{"formula": "TaMoN2", "sg": "P-6m2", "xc": "hybrid DFT (HSE06)", "density of states within about 0.2 eV of the Fermi energy [states/eV per atom]": 0.297}
{"formula": "YLF (lithium yttrium fluoride)", "case": "(001)-oriented surface, 10.7 Å film", "xc": "GW (G0W0 from r²SCAN)", "remark": "doubtful", "theoretical Eg^dir [eV]": 11.27, "experiment": "bulk LiYF4 (scheelite, I41/a): band gap 10.3 eV (single crystal)"}
{"formula": "trigonal IrCo3Ni2(11-20) slab", "sg": "P3m1", "case": "6.4 Å film", "xc": "DFT (PBEsol)", "net magnetic moment μ [Bohr magnetons per atom]": 1.2}
{"formula": "NbPd6Zn", "sg": "P4/mmm", "case": "neutral Pd vacancy (next to 2 Nb, 8 Pd and 2 Zn), 32-atom cell", "xc": "r²SCAN+rVV10", "density of states within about 0.4 eV of the Fermi energy [states/eV per atom]": 0.424}
{"formula": "monoclinic YPt3P", "sg": "Pm", "case": "neutral vacant platinum site (VPt) (12-fold site), 30-atom cell", "xc": "DFT (r2SCAN)", "density of states within about 0.4 eV of the Fermi energy [states/eV per atom]": 0.481}
{"formula": "monoclinic HfSi2 (hafnium disilicide)", "sg": "C2/c", "case": "cobalt dopant on a silicon site (CoSi) (next to 4 Hf and 4 Si), 1 in 20", "xc": "DFT (PBEsol)", "density of states within about 0.4 eV of the Fermi energy [states/eV per atom]": 0.323}
{"formula": "orthorhombic LaPtSiGe", "sg": "Amm2", "xc": "mBEEF", "density of states within about 0.4 eV of the Fermi energy [states/eV per atom]": 0.344}
{"formula": "monoclinic SrIr4Zn8", "sg": "C2/m", "case": "neutral nitrogen in an interstitial position (N_i), 26-atom cell", "xc": "BLYP", "density of states within about 0.4 eV of the Fermi energy [states/eV per atom]": 0.388}
{"formula": "BeAg2SnSe4", "sg": "I-4", "case": "(100) surface, 14.7 Å film", "xc": "SCAN+rVV10", "remark": "doubtful: the k-mesh, or the interpolation on it, may be too coarse", "work function Φ [eV]": 5.5}
{"formula": "TiCrCo2", "sg": "P4/mmm", "case": "neutral Ti vacancy, 32-atom cell", "xc": "DFT (r2SCAN)", "remark": "doubtful", "density of states within about 0.4 eV of the Fermi energy [states/eV per atom]": 0.643, "electron spin polarization in an energy window around EF [%]": 36.70, "net spin magnetic moment per cell [μB]": 30.61, "maximum site-projected spin moment [μB]": 2.315}
{"formula": "monoclinic Li10Ga2SeS7", "sg": "Pm", "case": "far pair", "xc": "hybrid DFT (HSE06)", "theoretical largest gap near EF [eV]": 3.795, "theoretical HOMO-LUMO gap [eV]": 3.795, "binding energy Eb of the defect pair (negative for attraction) [eV]": -0.009}
{"formula": "hexagonal Y2Ir3Ga", "sg": "P63/mmc", "xc": "DFT (PBEsol)", "atomic volume [A^3/atom]": 17}
{"formula": "orthorhombic Sc4InAlN6", "sg": "Pmm2", "case": "tin dopant on an indium site (SnIn), 1 in 4", "xc": "DFT (r2SCAN)", "energy of substitution [eV]": 0.5}
{"formula": "rhombohedral Sc2S3 (scandium sesquisulfide)", "sg": "R-3", "case": "neutral vacant scandium site (VSc) (site 3 of 3), 30-atom cell, S-rich", "xc": "DFT (r2SCAN)", "energy of formation [eV]": 3.9}
{"formula": "triclinic Au2Cu13", "sg": "P-1", "case": "lithium dopant on a gold site (LiAu), 1 in 4", "xc": "DFT (PBEsol)", "energy of substitution [eV]": -0.2}
{"formula": "orthorhombic AuCu2Zn(110) slab", "sg": "Pmmm", "case": "13.1 Å film", "xc": "r²SCAN+SOC", "density of states within about 0.2 eV of the Fermi energy [states/eV per atom]": 0.283}
{"formula": "tetragonal HfPt9Sn2", "sg": "P4/mmm", "case": "neutral vacant platinum site (VPt) (site 3 of 4), 24-atom cell", "xc": "hybrid DFT (HSE06)", "remark": "doubtful: the average over energy may be far from the value at the Fermi level itself, and can even change the other way", "density of states within about 0.4 eV of the Fermi energy [states/eV per atom]": 0.229}
{"formula": "tetragonal ScCo2Sn", "sg": "P4/mmm", "xc": "hybrid DFT (HSE06)", "bulk modulus K [GPa]": 65}
{"formula": "hexagonal Ag3CuIn3(0001) slab", "sg": "P63/mmc", "case": "11.2 Å film", "xc": "DFT (r2SCAN)", "density of states within about 0.2 eV of the Fermi energy [states/eV per atom]": 0.384}
{"formula": "monoclinic Pb4SnS2Se3", "sg": "Cm", "xc": "DFT (r2SCAN)", "atomic volume [A^3/atom]": 28}
{"formula": "monoclinic Sn3Ge5Se5Te3", "sg": "Cm", "case": "neutral vacant selenium site (VSe) (site 4 of 4), 32-atom cell, from the pure elements", "xc": "rVV10", "energy of formation [eV]": 2.2}
{"formula": "monoclinic V3Mo5N8", "sg": "P2/m", "case": "neutral vacant molybdenum site (Va_Mo) (site 1 of 4), 32-atom cell, from the pure elements", "xc": "optB88-vdW", "remark": "doubtful: it includes the strain energy of another functional's geometry", "energy of formation [eV]": 2.7}
{"formula": "Co2Pt2NiAl", "case": "film with its surfaces parallel to the (110) planes, about 8 Å thick, with Ti for the outermost Al", "xc": "DFT (PBEsol)", "work function Φ [eV]": 4.9}
{"formula": "Al2Se3", "sg": "Imm2", "case": "(110) surface, 18.1 Å film", "xc": "BLYP", "E_vac − E_VBM [eV]": 5.9}